Simulation summary

## substitutional nitrogen (N_O) with additional fluorine near the a-Al2O3/a-InGaZnO4 heterointerface, in the amorphous InGaZnO4, 0.2 Å away from interface 1
TASK results
remark: one site in one model; the glass itself may hold the carrier; includes a wider rearrangement of the stack; its depth differs with its charge; the same calculation in HSE06 missed its lab check
transition level above valence band of amorphous InGaZnO4 (+4/+1): 1.94 eV

## near-interface oxygen vacancy with H and F added to it in the a-SiO2/a-InGaZnO4 stack (model 2), in the amorphous SiO2, 0.4 Å away from interface 1
TASK results
remark: one site in one model; includes a wider rearrangement of the stack; its depth differs with its charge; the same calculation in HSE06 missed its lab check
transition level above valence band of amorphous InGaZnO4 (+2/0): 2.04 eV